crystal, space group, system, functional, remark, result
cubic yttrium sesquioxide, -, "Cl-for-O substitution (ClO), growth conditions chosen to minimise the dopant's formation energy, chemical potentials of -3.87 eV (Cl) and -6.46 eV (O) referenced to the elements", r2SCAN with HSE06 band edges, not checked against measurements, formation energy with Fermi level at valence band top (charge +1) -2.84 eV; formation energy with Fermi level at valence band top (charge -1) 7.46 eV; formation energy with Fermi level in mid gap -0.01 eV
rhombohedral lanthanum aluminium oxide, -, "Cl-for-O substitution (ClO), growth conditions chosen to minimise the dopant's formation energy, chemical potentials of -3.44 eV (Cl) and -5.45 eV (O) referenced to the elements", r2SCAN with HSE06 band edges + a hydrogenic model with r2SCAN's band mass, not converged with the cell's size; not checked against measurements, formation energy with Fermi level at valence band top (charge 0) 4.99 eV
3C-carborundum, -, "Zn-for-Si substitution (ZnSi), growth conditions chosen to minimise the dopant's formation energy, chemical potentials of 0 eV (Zn) and -0.59 eV (Si) referenced to the elements", r2SCAN with HSE06 band edges, not checked against measurements, formation energy with Fermi level at valence band top (charge -1) 5.09 eV; formation energy with Fermi level at valence band top (charge -2) 6.65 eV; formation energy with Fermi level in mid gap 3.98 eV
CaF2, Fm-3m, "interstitial O, in the growth that favours it most, with chemical potentials relative to the elements of -1.1 eV for O", r2SCAN with HSE06 band edges, a lower state may be missing; not checked against measurements, formation energy with Fermi level at valence band top (charge +2) 2.38 eV; formation energy with Fermi level at valence band top (charge +1) 2.84 eV; formation energy with Fermi level at valence band top (charge 0) 4.37 eV
triclinic ordered Hf0.5Zr0.5O2, P-1, "C-for-Zr substitution (CZr), ordered alloy, at the chemical-potential limit that minimizes the defect formation energy, μ_C = -1.89 eV and μ_Zr = -9.04 eV referenced to the elements", r2SCAN with HSE06 band edges, not checked against measurements, formation energy with Fermi level at valence band top (charge +4) -0.36 eV; formation energy with Fermi level at valence band top (charge +3) -0.26 eV; formation energy with Fermi level at valence band top (charge 0) 2.12 eV; formation energy with Fermi level at valence band top (charge -1) 6.44 eV; formation energy with Fermi level at valence band top (charge -2) 10.93 eV; formation energy with Fermi level in mid gap 2.12 eV
tausonite (strontium titanium trioxide), -, "P-for-O substitution (PO), growth conditions chosen to minimise the dopant's formation energy, chemical potentials of -0.27 eV (P) and -4.2 eV (O) referenced to the elements", r2SCAN with HSE06 band edges, not checked against measurements, formation energy with Fermi level at valence band top (charge +4) -5.96 eV; formation energy with Fermi level at valence band top (charge +3) -4.14 eV; formation energy with Fermi level at valence band top (charge +2) -1.06 eV; formation energy with Fermi level at valence band top (charge +1) 1.16 eV; formation energy with Fermi level at valence band top (charge 0) 4.13 eV; formation energy with Fermi level at valence band top (charge -1) 6.45 eV
wurtzite cadmium monosulfide, -, "Zn-for-Cd substitution (ZnCd), growth conditions chosen to minimise the dopant's formation energy, chemical potentials of -0.38 eV (Zn) and 0 eV (Cd) referenced to the elements", r2SCAN+rVV10 with HSE06 band edges, not checked against measurements, formation energy with Fermi level at valence band top (charge +2) 0.73 eV; formation energy with Fermi level at valence band top (charge 0) 0.11 eV; formation energy with Fermi level in mid gap 0.11 eV
2H-tungsten(IV) selenide, -, "N interstitial defect (N(i)), at the chemical-potential limit giving the lowest formation energy, Δμ(N) = -1.03 eV (elemental reference)", r2SCAN+rVV10 with HSE06 band edges, a lower state may be missing; not checked against measurements, formation energy with Fermi level at valence band top (charge 0) 3.44 eV; formation energy with Fermi level at valence band top (charge -1) 4.11 eV; formation energy with Fermi level in mid gap 3.36 eV